First-principles data

[DFT-HSE06] tetragonal HfPdCuSi2 [I-4m2]: density of states within about 0.2 eV of the Fermi energy = 0.200 states/eV per atom
[DFT-r2SCAN] tetragonal NiPt [P4/mmm], on the lattice of RuPt (remark: doubtful): lowest optical phonon frequency at Γ (imaginary shown as negative) = 110.2 cm^-1
[PET-OMAD-S (machine-learned potential)] trigonal Sn6SiC [P3m1]: K_0 = 53 GPa
[AM05] monoclinic Rb2Te5 [C2/m] (remark: doubtful: it includes the strain energy of another functional's geometry): ΔH_f = -0.5 eV per atom
[DFT-PBEsol] Ca5NbO6 [C2/m], +2.4% uniaxial strain along [100] (remark: without LO-TO splitting): ω_max(Γ) = 428 cm^-1
[SG4] LaGaAl [C2/m]: density of states within about 0.2 eV of the Fermi energy = 0.491 states/eV per atom
[DFT-r2SCAN] trigonal Pb3GeSn2 [P3m1] (remark: without LO-TO splitting): ω_max(Γ) = 193 cm^-1
[HISS] MnMg3Se4 [P-42m]: calculated band-gap energy = 3.8 eV
[r²SCAN+rVV10] rhombohedral MnHfF6 [R-3] (remark: doubtful: it relaxed to a cell whose proportions differ from the given one's by over 8%): ΔH_f = -3.6 eV per atom
[MACE-MPA-0 (machine-learned potential)] monoclinic YInSc2Al2N6 [Cm]: Hill shear modulus = 105.0 GPa, Hill-averaged Young's modulus = 263.7 GPa, maximum zone-centre vibrational frequency of the computational cell = 612.4 cm^-1, mixing enthalpy with respect to C2/m YScAlN3 and C2/m InScAlN3 = 2.625 meV atom⁻¹, Poisson's ratio (Voigt–Reuss–Hill average) = 0.255, longitudinal acoustic velocity (polycrystalline average) = 7.787 km s⁻¹
[PET-MAD-S 1.6 (machine-learned potential)] trigonal InAl3PAs3 [P3m1]: ΔH_f = -0.5 eV per atom
[AM05] tetragonal AgCu [P4/mmm]: density of states within about 0.2 eV of the Fermi energy = 0.286 states/eV per atom, mean magnitude of the group velocity on the Fermi surface = 10.03 10⁵ m/s, Hill shear modulus = 44.06 GPa, Hill-averaged Young's modulus = 119.2 GPa, elastic stiffness constant C11 = 210.0 GPa, elastic stiffness constant C12 = 81.03 GPa